{"formula": "monoclinic Ag1 Ba1 F6 Ni1", "sg": "C2", "xc": "MS0", "magnetic moment per atom [Bohr magnetons per atom]": 0.11}
{"formula": "Ta2W3S9Se", "sg": "R3m", "case": "neutral W vacancy (site 3 of 3), 45-atom cell", "xc": "rVV10", "mean density of states in a window of roughly ±0.4 eV centred on EF [states/eV per atom]": 0.357}
{"formula": "tetragonal B1 W2", "sg": "I4/mcm", "case": "Nb-on-W substitution, substitution level 1/16", "xc": "DFT (r2SCAN)", "substitution energy E_sub [eV]": -0.49}
{"formula": "triclinic ordered Al0.5In1.5Se5", "sg": "P1", "xc": "PET-MAD-S 1.6+D3(BJ) (machine-learned potential)", "E_form [eV per atom]": -0.52}
{"formula": "tetragonal Cu2 Mg1 Y2", "sg": "P4/mbm", "case": "(1 0 0) surface plane, thickness t = 11.4 Å", "xc": "HISS+SOC", "remark": "doubtful", "mean density of states in a window of roughly ±0.2 eV centred on EF [states/eV per atom]": 0.656}
{"formula": "rhombohedral As1 La1 Sb1 Y1", "sg": "R3m", "case": "neutral Y on the La site, 28-atom simulation cell", "xc": "DFT (r2SCAN)", "mean density of states in a window of roughly ±0.4 eV centred on EF [states/eV per atom]": 0.115}
{"formula": "Mg3 Pd1 Zn1", "case": "thin (110)-oriented layer, around 9 Å in thickness, indices relative to the ordered structure's axes, outermost Mg exchanged for In", "xc": "mBEEF", "E_vac − EF [eV]": 4.24}
{"formula": "triclinic B1 Bi1 S4 Sr1", "sg": "P-1", "case": "neutral H interstitial, 28-atom host supercell, chemical potentials taken from the elemental phases", "xc": "MACE-MPA-0 (machine-learned potential)", "formation energy E_f [eV]": 0.67}
{"formula": "K2CuIrH6", "sg": "P-3m1", "case": "(11-20) surface, 5.6 Å film", "xc": "hybrid DFT (HSE06)", "electron affinity [eV]": 1.38}
{"formula": "monoclinic C3 Hf3 N2 Zr2", "sg": "Cm", "case": "B-on-C substitution (site 3 of 3), substitution level 1/9", "xc": "DFT-PBEsol", "mean density of states in a window of roughly ±0.4 eV centred on EF [states/eV per atom]": 0.219}
{"formula": "trigonal Pt1 Se2 Ta1 Te2", "sg": "P-3m1", "case": "As-on-Se substitution, substitution level 1/8", "xc": "rVV10", "mean density of states in a window of roughly ±0.4 eV centred on EF [states/eV per atom]": 0.427}
{"formula": "orthorhombic Ag1 Au1 Ga1 Y1", "sg": "Imm2", "xc": "SOGGA", "V/N [Å³/atom]": 18.7}
{"formula": "cubic Cs3 H6 Ir1", "sg": "Fm-3m", "case": "(1 1 0) surface plane, thickness t = 12.7 Å", "xc": "r²SCAN+D3(BJ)+SOC", "ionisation energy [eV]": 2.83}
{"formula": "orthorhombic Ca1 O3 Sn1", "sg": "Pnma", "case": "(1 0 0) surface plane, thickness t = 8.5 Å", "xc": "hybrid DFT (HSE06)", "specific surface energy [J m⁻²]": 1.37}
{"formula": "orthorhombic LaGaO3", "sg": "Pnma", "xc": "DFT (r2SCAN)", "E_form [eV per atom]": -2.97}
{"formula": "cubic Ga1 Mn1 Rh2", "sg": "Fm-3m", "case": "(1 1 0) surface plane, thickness t = 8.4 Å", "xc": "DFT (r2SCAN)", "specific surface energy [J m⁻²]": 1.97}
{"formula": "tetragonal Fe2 Mo1 V5", "sg": "I4/mmm", "case": "Co-on-Fe substitution, dopant: Co, 25%", "xc": "DFT (r2SCAN)", "remark": "doubtful: the cells may be in different spin or electronic states, so their differences needn't come from the stated change", "average distance from the dopant site to its 8 nearest neighbors [Å]": 2.568}
{"formula": "tetragonal ordered Mg0.5Hg0.5Te", "sg": "I-42d", "case": "(1 1 0) surface plane, thickness t = 6.8 Å", "xc": "DFT (r2SCAN)", "specific surface energy [J m⁻²]": 0.28}
{"formula": "tetragonal Ba3 Sn2", "sg": "P43212", "case": "(1 0 0) surface plane, thickness t = 13.1 Å", "xc": "WC", "remark": "doubtful: it includes the strain energy of another functional's geometry", "specific surface energy [J m⁻²]": 0.59}
{"formula": "cubic Al8 Pt5 Ru3", "sg": "Pm-3m", "xc": "DFT (r2SCAN)", "RuAl–PtAl mixing energy (Pm-3m endmembers as reference) [meV per atom]": -81.30}
{"formula": "trigonal Al1 In1 N3 Sc1", "sg": "P3m1", "case": "Pb-on-In substitution (site 1 of 2), substitution level 1/6", "xc": "DFT (r2SCAN)", "substitution energy E_sub [eV]": 2.34}
{"formula": "orthorhombic Ag2 Se4 Te1", "sg": "Pbam", "case": "As-on-Se substitution (2-fold site), substitution level 1/16", "xc": "mBEEF", "remark": "doubtful: it includes the strain energy of another functional's geometry", "substitution energy E_sub [eV]": -0.40}
{"formula": "monoclinic Ga4 In1 P4 Sb1", "sg": "Cm", "xc": "PET-OMat-S (machine-learned potential)", "E_form [eV per atom]": -0.30}
{"formula": "cubic Co1 Ga1 Li1 Ta1", "sg": "F-43m", "case": "Mo-on-Ta substitution, substitution level 1/8", "xc": "MS-PBEl", "remark": "doubtful: it includes the strain energy of another functional's geometry", "substitution energy E_sub [eV]": 1.44}